formula & functional & remark & result \\
\hline
amorphous 56HfO2-28ZrO2-16SiO2 (mol%) & r2SCAN+rVV10 & a learned potential made the glass & density 7.152 g/cm³; Young's modulus 134 GPa; mean coordination of the cations 5.97; mean bond length 2.060 Å; formation energy -3.57 eV/atom \\
amorphous 44.2Y2O3-22.5Ta2O5-23.3HfO2-10SrO (mol%) & r2SCAN+rVV10 & a learned potential made the glass & density 6.727 g/cm³; Young's modulus 105 GPa; mean coordination of the cations 6.36; mean bond length 2.210 Å; formation energy -3.60 eV/atom \\
amorphous Sn64Ga29Ge7 oxide & r2SCAN+rVV10 & a learned potential made the glass & density 6.163 g/cm³; Young's modulus 125 GPa; mean coordination of the cations 5.47; mean bond length 2.015 Å; formation energy -1.80 eV/atom \\
amorphous 37Ta2O5-63GeO2 (mol%) & r2SCAN+rVV10 & a learned potential made the glass & density 5.926 g/cm³; Young's modulus 70.9 GPa; mean coordination of the cations 4.93; mean bond length 1.871 Å; formation energy -2.47 eV/atom \\
a-Hf0.55Y0.45O1.041N0.49 & r2SCAN+rVV10 & a learned potential made the glass & density 7.619 g/cm³; Young's modulus 138 GPa; mean coordination of the cations 5.95; mean bond length 2.212 Å; formation energy -3.10 eV/atom \\
amorphous 46.9Al2O3-43.8SiO2-9.4B2O3 (mol%) & r2SCAN+rVV10 & a learned potential made the glass & density 2.753 g/cm³; Young's modulus 107 GPa; mean coordination of the cations 4.19; mean bond length 1.721 Å; formation energy -3.03 eV/atom \\
amorphous 53.8Al2O3-46.2ZrO2 (mol%) & r2SCAN+rVV10 & a learned potential made the glass & density 3.937 g/cm³; Young's modulus 140 GPa; mean coordination of the cations 5.06; mean bond length 1.921 Å; formation energy -3.35 eV/atom \\
a-Si45Ge16Te20Se19 & r2SCAN+rVV10 & a learned potential made the glass & density 3.968 g/cm³; Young's modulus 44.1 GPa; mean coordination 3.22; mean bond length 2.430 Å; formation energy -0.00262 eV/atom \\
amorphous 50.4In2O3·49.6ZnO & r2SCAN+rVV10 & a learned potential made the glass & density 6.498 g/cm³; Young's modulus 99.8 GPa; mean coordination of the cations 5.07; mean bond length 2.112 Å; formation energy -1.70 eV/atom \\
a-Al0.54Si0.46O1.459N0.18 & r2SCAN+rVV10 & a learned potential made the glass & density 2.797 g/cm³; Young's modulus 123 GPa; mean coordination of the cations 4.26; mean bond length 1.741 Å; formation energy -2.83 eV/atom \\
amorphous Si78Mg22 oxynitride with 25% N & r2SCAN+rVV10 & a learned potential made the glass & density 2.630 g/cm³; Young's modulus 104 GPa; mean coordination of the cations 4.13; mean bond length 1.760 Å; formation energy -2.44 eV/atom \\
amorphous 54.6Al2O3-31.9SiO2-13.4La2O3 (mol%) & r2SCAN+rVV10 & a learned potential made the glass & density 3.720 g/cm³; Young's modulus 115 GPa; mean coordination of the cations 4.85; mean bond length 1.947 Å; formation energy -3.28 eV/atom \\
a-Si0.81Mg0.19O0.417N0.929 & r2SCAN+rVV10 & a learned potential made the glass & density 2.930 g/cm³; Young's modulus 194 GPa; mean coordination of the cations 4.19; mean bond length 1.810 Å; formation energy -1.62 eV/atom \\
amorphous Al55Si29Na16 oxide & r2SCAN+rVV10 & a learned potential made the glass & density 2.628 g/cm³; Young's modulus 92.7 GPa; mean coordination of the cations 4.38; mean bond length 1.865 Å; formation energy -3.03 eV/atom \\
a-Sb19Ge16Se43Te22 & r2SCAN+rVV10 & a learned potential made the glass & density 5.003 g/cm³; Young's modulus 17.5 GPa; mean coordination 2.55; mean bond length 2.585 Å; formation energy -0.125 eV/atom \\
amorphous 48.1Bi2O3-37PbO-14.8TiO2 (mol%) & r2SCAN+rVV10 & a learned potential made the glass & density 7.962 g/cm³; Young's modulus 37.1 GPa; mean coordination of the cations 4.72; mean bond length 2.242 Å; formation energy -1.51 eV/atom \\
amorphous In57Si28Ge15 oxide & r2SCAN+rVV10 & a learned potential made the glass & density 5.241 g/cm³; Young's modulus 85.7 GPa; mean coordination of the cations 5.03; mean bond length 1.991 Å; formation energy -2.13 eV/atom \\
a-Si23Se77 & r2SCAN+rVV10 & a learned potential made the glass & density 3.573 g/cm³; Young's modulus 11.1 GPa; mean coordination 2.46; mean bond length 2.306 Å; formation energy -0.253 eV/atom \\
amorphous 85.2SnO2-9.3In2O3-5.5SiO2 (mol%) & r2SCAN+rVV10 & a learned potential made the glass & density 6.403 g/cm³; Young's modulus 123 GPa; mean coordination of the cations 5.74; mean bond length 2.067 Å; formation energy -1.80 eV/atom \\
amorphous Hf53Nb28Si19 oxide & r2SCAN+rVV10 & a learned potential made the glass & density 6.443 g/cm³; Young's modulus 98.4 GPa; mean coordination of the cations 5.61; mean bond length 1.993 Å; formation energy -3.29 eV/atom \\
a-As22Ge14Se64 & r2SCAN+rVV10 & a learned potential made the glass & density 4.233 g/cm³; Young's modulus 13.8 GPa; mean coordination 2.50; mean bond length 2.404 Å; formation energy -0.111 eV/atom \\
amorphous La27Te73 oxide & r2SCAN+rVV10 & a learned potential made the glass & density 5.547 g/cm³; Young's modulus 42.2 GPa; mean coordination of the cations 4.76; mean bond length 2.184 Å; formation energy -1.81 eV/atom \\
amorphous 83HfO2·17ZrO2 & r2SCAN+rVV10 & a learned potential made the glass & density 8.784 g/cm³; Young's modulus 149 GPa; mean coordination of the cations 6.51; mean bond length 2.108 Å; formation energy -3.71 eV/atom \\
amorphous B39K30Si22Al9 oxide & r2SCAN+rVV10 & a learned potential made the glass & density 2.110 g/cm³; Young's modulus 21.7 GPa; mean bond length 2.126 Å; formation energy -2.67 eV/atom \\